Computed values

[rev-vdW-DF2] Rh(cyclo[C(CH2)CHCHCHCH]) adsorbed on Rh(111): shortest bond between an Rh atom of the adsorbate and an Rh atom of the surface = 2.44 Å, shortest C–Rh bond length between adsorbate and surface = 2.16 Å, d_Rh–C of the adsorbed species = 2.01 Å, maximum C–C bond distance in the adsorbate = 1.49 Å